First-principles data

CdGeN2 (space group Pna21), (010) surface, 13.7 Å film | PET-OMat-S (machine-learned potential) | surface energy per unit area: 1.32 J/m²
Ga4Se3S (space group Pmn21), neutral Ga vacancy (site 1 of 4), 32-atom cell | rVV10 (remark: doubtful) | total spin magnetic moment of the cell: 0.161 μB | largest on-site spin moment: 0.018 μB
orthorhombic NbWRuCo5 (space group Pmm2, no. 25), v_Nb^{0}, 32-atom host supercell | TM | electronic density of states near the Fermi level (within about 0.4 eV): 1.128 states/eV per atom
tetragonal Sc2RuSn (space group P4/mmm, no. 123), (110) face, 6.8 Å thin film | vdW-DF-cx | workfunction: 4.12 eV